According to r2SCAN+rVV10, the reaction Hf(NEtMe)4 → Hf(NEtMe)3* + NEtMe* (Hf(NEtMe)4 = tetrakis(ethylmethylamido)hafnium) at a full inhibitor layer of acetylacetone (enol) (bound by Hacac → C5H7O2* + ½ H2; 2.5 per nm²), less one molecule per cell, on clean Ru(0001) surface (1.57 nm² surface unit cell) (remark: not checked against measurements; from a constrained structure, not a true saddle) has an ETS − E(separated reactants) of -0.14 eV, an activation barrier from the adsorbed state of 1.25 eV and a ΔETS, inhibited minus uninhibited surface, each at its best site of 2.94 eV.
According to HSE06 ΔSCF on r2SCAN+rVV10 geometries, a surface O atom (bonded to H and Si, and to Al of the adsorbate; donating an H bond to O; level with the adsorbate-free surface's top heavy atom) beside the adsorbed product of the step O-AlMe(OiPr)* + O3 → O-Al(OiPr)(CH2-OOOH)* (earlier: AlMe2(OiPr) monomer binds at O-H and loses Me as CH4) on α-cristobalite SiO2(101) with 4.9 single silanols per nm² (coverage 0.61 per nm²) (remark: its lab check passed, but had no case like this; the product may have lower forms) has an O 1s BE (vs. E_vac of the adsorbate-free surface, one-point calibration to experiment) of 539.34 eV and an O 1s relative binding energy (substrate line set to zero) of 1.39 eV.